{"formula": "amorphous mixed oxide of indium, gallium and zinc in the atomic proportions 2:1:2", "case": "Ga atom (bonded to 4 O at 1.83 to 1.92 Å), quenched structure 4, no defects", "xc": "HSE06 on r2SCAN geometries", "remark": "such values missed their lab check; a learned potential made the glass", "quadrupole coupling C_Q of ⁷¹Ga [MHz]": 13.0}
{"formula": "cubic boron arsenide", "sg": "#216", "case": "hydrogen at the arsenic position (H_As)", "xc": "hybrid DFT (HSE06)", "highest stable charge [e]": 1, "lowest stable charge [e]": -1}